First-principles data

* amorphous In-Ga oxide (In:Ga = 1:1), Ga atom (neighbours O at 1.85, 1.86 and 1.87 Å; nearest metal In at 3.02 Å; 1.77 Å from the defect) with the most spin in its sphere at an O vacancy holding one H (charge 0; as H on metal; the missing O was bonded to 3 Ga; nearest metals Ga at 1.8 Å, In at 2.0 Å, Ga at 2.7 Å, Ga at 3.3 Å and Ga at 3.4 Å): DFT (r2SCAN) (remark: not checked against measurements; a learned potential made the glass; this method's Ga and In couplings were 30 to 70% too small in two measured radicals; the isotropic part lacks core polarization; this form is never the stable one in HSE06) Ga-69 isotropic HFCC 1492 MHz, principal value of A(⁶⁹Ga) with the smallest magnitude 1424 MHz, intermediate-magnitude principal value of the ⁶⁹Ga hyperfine tensor 1426 MHz, largest-magnitude principal value of the ⁶⁹Ga hyperfine tensor 1625 MHz
* the aqueous cleavage of the Si-O bond of Si(CH3)2F-OSiH3 (a cluster model of a low-k organosilicate) by water, 3 further explicit waters, in pure water, associative path: r2SCAN-D4/SMD//B3LYP-D4 (remark: this method missed its lab check; the change with temperature is unreliable; a lower path may exist) lg(k/s⁻¹) per bond from Eyring theory in pure H2O at 80 °C -2.6, lg(k/s⁻¹) per bond from Eyring theory in pure H2O at 160 °C -1.5
* the gas-phase reaction GeMe3(NHEt) → GeMe3 + NHEt: a collision-limit estimate on CCSD(T)//PBE0-D3(BJ) (remark: not checked against measurements) log₁₀ of the upper-bound high-pressure-limit rate coefficient in s⁻¹ at 200 °C -19.4, log₁₀ of the upper-bound high-pressure-limit rate coefficient in s⁻¹ at 300 °C -12.6, log₁₀ of the upper-bound high-pressure-limit rate coefficient in s⁻¹ at 400 °C -7.9
* clean m-HfO2(-111), F atom (bonded to Hf of the surface; F-surface Hf 2.03 Å) of reacted NF3 (split into NO (with O from the slab, with no bond to the surface) and 3 × F (on Hf)), θ = 0.76 nm⁻²: PBEsol ΔSCF on r2SCAN+rVV10 geometries (remark: its lab check passed, but had no case like this; other products may be lower) F 1s BE (vs. E_vac of the adsorbate-free surface, one-point calibration to experiment) 689.24 eV
* amorphous In-Ga-Zn oxide (In:Ga:Zn = 4:2:3), Zn atom (neighbours O at 1.94, 1.94 and 2.01 Å; H at 1.70 Å; nearest metal In at 2.97 Å; 1.7 Å from the defect) at interstitial H (charge -1; as H on metal; nearest metals Zn at 1.7 Å, Zn at 1.8 Å, In at 2.4 Å, In at 3.2 Å and Ga at 3.2 Å): DFT (r2SCAN) (remark: not checked against measurements; a learned potential made the glass; usually not the lowest form at this charge; includes a lasting rearrangement of the glass; without the cell's charged background, about 0.2 eV higher per unit of positive charge; with the core hole its sign may differ) initial-state contribution to the Zn 1s binding energy shift from the average over Zn atoms in the defect-free film 0.48 eV, defect-induced initial-state shift in the Zn 1s binding energy of the same atom 0.27 eV
* gaseous CoCp(CNMe), name: (cyclopentadienyl)(methyl isocyanide)cobalt: ωB97X-D3(BJ) ZPE 3.587 eV
* SrSnO3 with the perovskite structure, orthorhombic Pnma, pseudocubic axes a ≤ b ≤ c, single domain at 0 K, cell clamped at its zero-stress geometry: DFT (LDA) lowest principal static dielectric constant 14.8, second-largest principal static dielectric constant 16.4, largest eigenvalue of the static dielectric tensor 16.8
* gas-phase dissociation Hf(OMe)4(AsH3)⁻ (rearranged) → Hf(OMe)3(AsH3) + OCH3⁻: ωB97M-V//ωB97X-D3(BJ) (remark: not checked against measurements) fragmentation energy at 0 K 3.69 eV